First-principles data

SevenNet-l3i5 (machine-learned potential) predicts that the (11-20) surface of Ga2AlP2As (P3m1) (9.8 Å film) has a surface energy of 0.70 J/m^2.
PBEsol predicts that a (010)-oriented surface of orthorhombic GeSe₂ (Fdd2, orthorhombic) (15.7 Å thick film) has a surface energy of 0.28 J/m^2.
MACE-MPA-0 (machine-learned potential) predicts that a (001)-oriented surface of tetragonal PdSi (P4/nmm, tetragonal) (10.1 Å thick film) has a surface energy of 1.22 J/m^2.
PET-OMat-S (machine-learned potential) gives a (110)-oriented surface of cubic VNiSi (F4̄3m, cubic) (5.8 Å thick film) a surface energy of 2.07 J/m^2.
PET-OMat-S (machine-learned potential) predicts that the (100) surface of Au2Cu5 (C2/m) (8.7 Å film) has a surface energy of 1.22 J/m^2.
PBE predicts that a (100)-oriented surface of tetragonal Mg₅S₃Te₂ (I4̄m2, tetragonal) (4.3 Å thick film) has a surface energy of 0.34 J/m^2.
PBEsol gives a (001)-oriented surface of orthorhombic Ta₂TiC₃ (Immm, orthorhombic) (14.1 Å thick film) (remark: doubtful: it includes the strain energy of another functional's geometry) a surface energy of 4.12 J/m^2.
r2SCAN+rVV10 predicts that the (111) surface of Pt3Hg (Pm-3m) (4.6 Å film) (remark: doubtful: it includes the strain energy of another functional's geometry) has a surface energy of 1.52 J/m^2.
r²SCAN predicts that a (001)-oriented surface of body-centered cubic Ta (4.9 Å thick film) (remark: doubtful: it includes the strain energy of another functional's geometry) has a surface energy of 2.67 J/m^2. In the lab, Ta (bcc, Im-3m) shows a mean surface energy of 2.8 J/m².
PBE+D3 predicts that a (112̄0)-oriented surface of trigonal GaAlAsSb (P3m1, trigonal) (4.2 Å thick film) (remark: doubtful: it includes the strain energy of another functional's geometry) has a surface energy of 0.57 J/m^2.
PBE predicts that a (001)-oriented surface of FeSi-type RuSi (7.1 Å thick film) has a surface energy of 2.13 J/m^2.
PBE+U gives a (112̄0)-oriented surface of delafossite YCuO₂ (R3̄m, rhombohedral) (7.0 Å thick film) (remark: doubtful: it includes the strain energy of another functional's geometry) a surface energy of 0.94 J/m^2.
PET-MAD-S 1.6 (machine-learned potential) predicts that a (001)-oriented surface of B20 CoSi (P2₁3, cubic) (4.4 Å thick film) has a surface energy of 2.15 J/m^2.
PET-OMat-S (machine-learned potential) gives a (100)-oriented surface of monoclinic LiNiO₂ (C2/m, monoclinic) (7.2 Å thick film) a surface energy of 1.20 J/m^2.
MACE-MPA-0 (machine-learned potential) gives a (101̄0)-oriented surface of B4 ZnO (11.2 Å thick film) a surface energy of 0.89 J/m^2.
r2SCAN+SOC gives the (010) surface of WMo2AlN4 (Cm) (7.7 Å film) (remark: doubtful: it includes the strain energy of another functional's geometry) a surface energy of 1.45 J/m^2.
r²SCAN predicts that the (100) surface of Sc2Ni2Sn (P4/mbm) (10.7 Å film) (remark: doubtful: it includes the strain energy of another functional's geometry) has a surface energy of 1.51 J/m^2.
PBE predicts that a (010)-oriented surface of monoclinic AlIn₅As₆ (Cm, monoclinic) (12.7 Å thick film) (remark: doubtful: it includes the strain energy of another functional's geometry) has a surface energy of 0.46 J/m^2.
PBE predicts that a (010)-oriented surface of monoclinic GaAl₃ (C2/m, monoclinic) (14.6 Å thick film) has a surface energy of 0.80 J/m^2.
vdW-DF-cx predicts that the (010) surface of FeNiB (Ima2) (5.0 Å film) (remark: doubtful: it includes the strain energy of another functional's geometry) has a surface energy of 3.53 J/m^2.
LDA predicts that a (010)-oriented surface of monoclinic Ga₄P₂AsSb (Cm, monoclinic) (4.0 Å thick film) (remark: doubtful: it includes the strain energy of another functional's geometry) has a surface energy of 0.64 J/m^2.
rev-vdW-DF2 gives a (010)-oriented surface of β-NaFeO2-type MgSiN₂ (9.7 Å thick film) (remark: doubtful: it includes the strain energy of another functional's geometry) a surface energy of 2.27 J/m^2.
PBE predicts that a (112̄0)-oriented surface of rhombohedral BeTiCTe (R3m, rhombohedral) (5.0 Å thick film) (remark: doubtful: it includes the strain energy of another functional's geometry) has a surface energy of -0.26 J/m^2.
r²SCAN predicts that a (112̄0)-oriented surface of wurtzite AgBr (8.7 Å thick film) (remark: doubtful: it includes the strain energy of another functional's geometry) has a surface energy of 0.11 J/m^2.
EAM (force field) predicts that a (101̄0)-oriented surface of 4H-Ag (5.1 Å thick film) has a surface energy of 0.65 J/m^2. Measurements on Ag (Fm-3m) find a mean surface energy of 1.14 J/m² (crystal-vapour).
r²SCAN predicts that a (010)-oriented surface of alpha-PbF₂ (Pnma, orthorhombic) (5.8 Å thick film) (remark: doubtful: it includes the strain energy of another functional's geometry) has a surface energy of 0.42 J/m^2.
LDA gives a (010)-oriented surface of orthorhombic Ni₃AgZn₄ (Cmmm, orthorhombic) (12.0 Å thick film) (remark: doubtful: it includes the strain energy of another functional's geometry) a surface energy of 2.17 J/m^2.
LDA gives a (001)-oriented surface of orthorhombic Co₂NiSi₆ (Immm, orthorhombic) (5.6 Å thick film) a surface energy of 2.03 J/m^2.
LDA predicts that a (0001)-oriented surface of hcp Pb (P6₃/mmc, hexagonal) (14.6 Å thick film) has a surface energy of 0.49 J/m^2. Measurements on Pb (fcc, Fm-3m) find a mean surface energy of 0.56 J/m².
RPBE gives a (112̄0)-oriented surface of rhombohedral GeS (R3m, rhombohedral) (3.8 Å thick film) (remark: doubtful: it includes the strain energy of another functional's geometry) a surface energy of -0.09 J/m^2.
LDA predicts that a (0001)-oriented surface of hexagonal Fe₃Ge (P6₃/mmc, hexagonal) (4.0 Å thick film) has a surface energy of 2.00 J/m^2.
r²SCAN predicts that the (10-10) surface of Au5CuSn6 (P-3m1) (11.2 Å film) (remark: doubtful: it includes the strain energy of another functional's geometry) has a surface energy of 0.70 J/m^2.